rev-vdW-DF2 run on surface reaction Ir(CH2CHCH2)* + O* = Ir* + CH2CH(CH2)O* on the (211) facet of Ir (remark: this method puts whole depositions too far uphill) finished: energy of reaction with all species adsorbed separately = 1.26 eV
HSE06-D3(BJ)//r²SCAN+rVV10 run on amorphous Si3N4 with surface densities of 4.3 NH2 and 4.3 NH per nm², reaction [C2F3O2]* + HfCp(NMe2)3 → NMe2* + [C2F3O2]Hf(C5H5)(NMe2)2 (HfCp(NMe2)3 = (cyclopentadienyl)tris(dimethylamido)hafnium) at a full inhibitor layer of CF3COOH (bound by CF3COOH + NH2* → C2O2F3* + NH3; 3.4 per nm²), A = 1.16 nm² per cell (remark: not checked against measurements; its edge-sharing tetrahedra may be unusually reactive; one patch of a glass that a learned potential made; the slab has a lower form) finished: ΔE_r for forming the adsorbed products from the non-interacting reactants = -1.40 eV, reaction energy from the separated reactants to the separated products = -0.88 eV
r²SCAN+rVV10//rev-vdW-DF2 run on reaction CH* → C* + H* on Si-terminated ZrSi2(021) (axes c < a < b) (remark: not checked against measurements) finished: energy of reaction with all species adsorbed separately = 0.07 eV
optB88-vdW//rev-vdW-DF2 run on CCHCCHC* fragmentation step giving CCHC* + CHC* on an Ru(0001) slab (remark: not checked against measurements) finished: energy of reaction with all species adsorbed separately = 0.18 eV
RPBE//rev-vdW-DF2 run on CH2CHCHCH2* + O* → CH2CHCCH2* + OH* on Rh(211) (remark: not checked against measurements) finished: energy of reaction with all species adsorbed separately = 0.77 eV
r²SCAN+rVV10//rev-vdW-DF2 run on reaction ring-C6* → chain-C6* on Al-terminated θ-CuAl2(001), chain-C6: a chain of bare carbon atoms, ring-C6: a ring of bare carbon atoms (remark: not checked against measurements; the surface itself rearranges) finished: energy of reaction with all species adsorbed separately = -1.03 eV
optB88-vdW//rev-vdW-DF2 run on reaction Al(acac)(CH3)* → Al(CH3)* + acac* on Co(0001), acac: acetylacetonate (remark: this method puts whole depositions too far uphill) finished: energy of reaction with all species adsorbed separately = 0.89 eV
optB88-vdW//r²SCAN+rVV10 run on TiN(111) surface with a full O monolayer at bulk-continuation N sites, one in three O present as O-H, reaction O-H* + HfCp(NMe2)3 → O-Hf(C5H5)(NMe2)2* + HNMe2 (with further changes of bonds; HfCp(NMe2)3 = (cyclopentadienyl)tris(dimethylamido)hafnium), A = 0.93 nm² per cell (remark: not checked against measurements; other bonds change too; the gaseous product is hardly bound there) finished: ΔE_r for forming the adsorbed products from the non-interacting reactants = -2.34 eV
r²SCAN+rVV10 run on amorphous SiO2 with 4.1 OH per nm², reaction O-SiH2(NEt2)* → O-SiH3* + EtN=CHMe (β-hydride elimination; following O-H* + SiH2(NEt2)2 → O-SiH2(NEt2)* + HNEt2; the grafted Si is bonded to one O of the surface), 1.45 nm² cell (remark: not checked against measurements; one patch of a glass that a learned potential made) finished: ΔE_rxn (separated products) = 2.26 eV, reaction energy with products still adsorbed = 1.39 eV, energy cost of desorbing the gaseous product from the surface = 0.87 eV
optB88-vdW//rev-vdW-DF2 run on the reaction CHNH2* → CNH2* + H* on Ni/Si-terminated NiSi(111) (remark: not checked against measurements) finished: energy of reaction with all species adsorbed separately = 0.32 eV
optB88-vdW//rev-vdW-DF2 run on H-transfer step from adsorbed CH3C(C)CH3 to the Mo(110) surface, CH3C(C)CH3* → CH3C(C)CH2* + H* (remark: not checked against measurements) finished: energy of reaction with all species adsorbed separately = -0.59 eV
ωB97M-V//r²SCAN+rVV10 run on Si(100)-2×1:Cl, with a single Cl on every dimer atom, reaction Cl* + SiHCl3 → H* + SiCl4, A = 1.18 nm² per cell (remark: not checked against measurements) finished: ΔE_r for forming the adsorbed products from the non-interacting reactants = -0.36 eV, reaction energy from the separated reactants to the separated products = 0.01 eV, reaction energy for desorption of the gaseous product = 0.37 eV
RPBE//rev-vdW-DF2 run on the reaction AlHI* → AlI* + H* on Al/Ir-terminated IrAl(110) (remark: this method puts whole depositions too far uphill; a bond is so stretched that an adsorbate may be little more than its pieces) finished: energy of reaction with all species adsorbed separately = -0.13 eV
RPBE//rev-vdW-DF2 run on surface decomposition of SiH2F2* to SiHF2* + H* on the Si termination of tetragonal-phase MoSi2(112) (remark: not checked against measurements) finished: energy of reaction with all species adsorbed separately = -1.03 eV
r²SCAN+rVV10 run on amorphous GeS2 network, reaction Ge-S + HF → Ge-F + H-S of one molecule with one Ge-S bond, one site chosen for a low-lying TS, d(Ge–S) = 2.35 Å, ∠Ge–S–Ge = 83°, 2 S on the attacked Ge, 2 Ge on the leaving S (remark: this method missed its lab check on reaction energies; a learned potential made the glass; the attacked bond doesn't fully break) finished: ΔE_r with respect to the isolated gas molecule and the empty glass host (exothermic if < 0) = -0.54 eV
r²SCAN+rVV10 run on OSG network (SiCOH) of composition Si30C10O55H30 with a third as many CH3 groups as silicon atoms, reaction Si-CH3 + H2O → Si-OH + CH4 of one molecule with one Si-CH3 bond, at one 1.83 Å bond picked as typical, with the attacked Si bonded to O at 1.61, O at 1.62, O at 1.64 and C at 1.83 Å, and the leaving C to 3 H and 1 Si at angles of 110°, 111° and 112° to the bond (remark: this method missed its lab check on reaction energies; the glass is a bond-switching model) finished: energy of reaction (referenced to the free gas and pristine glass, with the byproduct desorbed to the gas phase, negative when favorable) = -1.15 eV
r²SCAN+rVV10 run on amorphous HfO2 surface bearing 6.7 OH groups per nm², reaction O-H* + HfCl4 → O-HfCl3* + HCl at a full inhibitor layer of hexanethiol (bound by HexSH + OH* → C6H13S* + H2O; 4.2 per nm²), less one molecule per cell,, A = 1.19 nm² per cell (remark: not checked against measurements; one patch of a glass that a learned potential made; the separated products may be too high) finished: reaction energy from the separated reactants to the separated products = -0.99 eV
r²SCAN+rVV10//rev-vdW-DF2 run on loss of one H atom from adsorbed CHC to the Al/Rh-terminated RhAl(110) surface, leaving C2* and H* (remark: not checked against measurements) finished: energy of reaction with all species adsorbed separately = 0.06 eV
RPBE//rev-vdW-DF2 run on the reaction WO2Br2* → WO2Br* + Br* on W(110) (remark: this method puts whole depositions too far uphill; a bond is so stretched that an adsorbate may be little more than its pieces) finished: energy of reaction with all species adsorbed separately = -0.35 eV
RPBE//rev-vdW-DF2 run on surface reaction C2H5* → CH3CH* + H* on the Si-terminated MnP-type RhSi(011) surface (axes b < a < c) (remark: not checked against measurements) finished: energy of reaction with all species adsorbed separately = 0.85 eV
r²SCAN+rVV10//rev-vdW-DF2 run on reaction TiCp2* → Ti(Cp)* + (Cp)* on Al-terminated Al3Ti(110) (remark: this method puts whole depositions too far uphill; a bond is so stretched that an adsorbate may be little more than its pieces) finished: energy of reaction with all species adsorbed separately = -0.60 eV
RPBE//rev-vdW-DF2 run on H-transfer step from adsorbed CH3CH(CH2)OH to the Cu(111) surface, CH3CH(CH2)OH* → CH3C(CH2)OH* + H* (remark: not checked against measurements) finished: energy of reaction with all species adsorbed separately = -0.08 eV
r²SCAN+rVV10 run on hydroxylated monoclinic ZrO2(-111), with 4.5 bridging OH per nm², reaction C4H10O3P* + H2O → BuPO3H2 + OH* at a full inhibitor layer of butylphosphonic acid (bound by BuPO3H2 + OH* → PC4H10O3* + H2O; 4.5 per nm²), 1.33 nm² cell (remark: this method missed its lab check on layers' densities and losses; other bonds change too; the reference surface relaxed to a lower form) finished: reaction energy from the separated reactants to the separated products = 1.90 eV, reaction energy for desorption of the gaseous product = 1.58 eV
optB88-vdW//rev-vdW-DF2 run on surface step SiI* + H* → HI* + Si* over Co/Si-terminated CoSi(100) (remark: not checked against measurements) finished: energy of reaction with all species adsorbed separately = 1.19 eV
optB88-vdW//rev-vdW-DF2 run on CH2NH2_ad → CHNH2_ad + H_ad on δ-Ni2Si (100) (Ni-terminated, axes b < a < c) (remark: not checked against measurements) finished: energy of reaction with all species adsorbed separately = 0.45 eV
HSE06-D3(BJ)//r²SCAN+rVV10 run on otherwise clean Si(001)-(2×1) with all first-layer atoms being Ge, reaction SiCl3* → SiCl2* + Cl* (decomposition of an adsorbed fragment; the group's Cl moves to a surface Ge atom that is two bonds from its site, and its Si atom bonds to a surface Ge atom that is two bonds from its site) at the two atoms of one dimer (Ge-SiCl3 and Ge-Cl), A = 2.36 nm² per surface cell (remark: not checked against measurements) finished: reaction energy for forming the product at the most favorable site found = 0.01 eV
rev-vdW-DF2//r²SCAN+rVV10 run on (10-10) face of AlN with no preadsorbed species, etch step *AlCl + HCl(g) → *AlCl-Cl + H (on 1 N) (HCl splitting its H-Cl bond; once the site has reacted with 1 HCl), simulation cell of 0.93 nm² (remark: not checked against measurements; other bonds change too; the product isn't quite the equation's) finished: energy of the product state with respect to the non-interacting reactants = -2.77 eV
r²SCAN+rVV10 run on hydroxylated anatase TiO2(001) carrying 4.7 singly coordinated OH per nm², etch step *Ti + *OH + HF(g) + NH3(g) → *Ti-F + H2O(g) + NH3(g) (HF turning OH into H2O, with NH3 as the proton's relay), surface area of 1.28 nm² per cell (remark: not checked against measurements; the product is barely a minimum) finished: reaction energy to the adsorbed products, referenced to the separated reactants, excluding desorption = -1.71 eV, ΔE_des for both gaseous products = 1.32 eV
HSE06-D3(BJ)//r²SCAN+rVV10 run on amorphous Al2O3 surface bearing 7.2 OH groups per nm², reaction MeSO3H → O3SMe* + H* (by O-H scission; MeSO3H = methanesulfonic acid), A = 1.11 nm² per cell (remark: not checked against measurements; one patch of a glass that a learned potential made; the slab has a lower form) finished: ΔE_r for forming the adsorbed products from the non-interacting reactants = -1.68 eV
r²SCAN+rVV10 run on bare amorphous InGaZnO4, etch step *In + *OH + HCl(g) → *In-Cl + H2O(g) (HCl turning OH into H2O, with its Cl going to In; once the site has reacted with 1 HCl), 1.16 nm² cell (remark: not checked against measurements; one patch of a glass that a learned potential made; other bonds change too; the reference surface relaxed to a lower form) finished: reaction energy from the separated reactants to the separated products = -0.18 eV, reaction energy to the adsorbed products, referenced to the separated reactants, excluding desorption = -1.44 eV, desorption energy of the gaseous reaction product = 1.26 eV
rev-vdW-DF2 run on I2(a) → 2 I(a) step on a TaSi2(10-12) slab with Si termination (remark: not checked against measurements; the surface itself rearranges) finished: energy of reaction with all species adsorbed separately = -2.58 eV